pseudocubic Si3P4(100) in P-43m, outermost layer half a layer of Si, subsurface 2 P, from the bulk band edges; DFT-r2SCAN; ionisation energy 5.3 eV
Ag2SiSe3 in P2_1/c, Se on the Si site (Se_{Si}); DFT-HSE06 (remark: further charges may be stable); (0/−) defect level above the top of the valence band 1.02 eV; (0/−) defect level below the bottom of the conduction band 0.66 eV; (−/2−) defect level above the top of the valence band 1.05 eV; (−/2−) defect level below the bottom of the conduction band 0.63 eV
3R-AgScO2(01-15), outermost layer half a layer of Ag, subsurface O; DFT-r2SCAN; theoretical surface electronic gap 2.04 eV
Cu2HgSnSeS3 in Cm, Li on Hg's site, in the growth that favours it most; r²SCAN with HSE06 band edges; defect formation energy ΔH_D,q (q = 0, E_F = E_V) 0.56 eV; defect formation energy ΔH_D,q (q = -1, E_F = E_V) 0.61 eV
ErCrO4 in I4_122, interchange of one Cr atom and one Er atom, charge: 0; r²SCAN+U; total energy change on exchanging the positions of two nearby atoms 4.12 eV
ScMnFe(011) in Imma, outermost layer half a layer of Fe, subsurface Sc; DFT-r2SCAN; shift of the outer Fe atoms toward the vacuum, relative to the slab midplane -0.17 Å
Cu2MgSiSe4(103) in I-42m, outermost layer Cu, subsurface Se, from the bulk band edges; DFT-r2SCAN; electron affinity 3.9 eV
beta-silicon nitride in P6_3/m, C–vacancy complex (C_{Si}–V_{Si}); PBE0 (remark: C_Si–v_Si(-4) may not be converged; some electrons of C_Si–v_Si(-6) may be the host's own; C_Si–v_Si(-6) may not be converged; C_Si–v_Si can rearrange into a lower defect); (4−/6−) defect level above the top of the valence band 5.72 eV
gallium(III) nitride, C–In complex (C_{N}–In_{Ga}); DFT-HSE06; binding energy (C_{N}^0 + In_{Ga}^0 -> (C_{N}–In_{Ga})^0, energy released on pairing) 0.18 eV; binding energy (C_{N}^- + In_{Ga}^0 -> (C_{N}–In_{Ga})^-, energy released on pairing) -0.05 eV
MnFeCo2 in P4/mmm, (001) surface, ending in Co over Fe and, on the other side, ending in Mn over Co; DFT-r2SCAN; average surface energy of the two slab faces 2.35 J/m2; tensile surface stress averaged over both faces and all in-plane directions 2.1 N/m
Ba2Ca(BO3)2(20-1) in C2/m, outermost layer BO, subsurface Ba, from the bulk band edges; DFT-HSE06; ionisation energy 6.2 eV
zinc(II) oxide, Ga–vacancy complex (Ga_{Zn}–V_{O}); DFT-r2SCAN; (3+/+) defect level above the top of the valence band 0.32 eV